FePd2Au in P4/mmm, (110) surface, 3.9 Å film / BLYP / N(E) within ~0.2 eV of E_F 0.907 states/eV per atom / near-E_F spin polarization -58.94 % / largest atomic spin magnetic moment 3.251 μ_B
nevskite (BiSe) in P-3m1, Ag substituting for Bi (site 2 of 3), 1 in 18 / r2SCAN+D4 (remark: doubtful) / substitution energy E_sub 0.83 eV